DFT results

crystal, symmetry, case, method, net spin within the atom's Voronoi cell [electrons]
monoclinic HfO2, P2_1/c, "C_O-Ca_Hf, charge 0, spin 1, on the O site with 3 Hf at a mean 2.08 Å, about C1 symmetry, nucleus: Hf with 6 O at 2.02 to 2.28 Å and 1 C at 2.51 Å, 2.51 Å from the atom with the most spin", DD-PBE0 on HSE06 geometries, 0.080
4H-SiC, -, "Cl substituting for C next to vanadium substituting for Si, 4H polytype, charge 0, spin 1, on the quasi-cubic site of C and the quasi-cubic site of Si, about Cs symmetry, nucleus: Si with 4 C at 1.84 to 1.90 Å, 3.16 Å from the atom with the most spin, mean of 4 alike", r2SCAN on HSE06 geometries, 0.007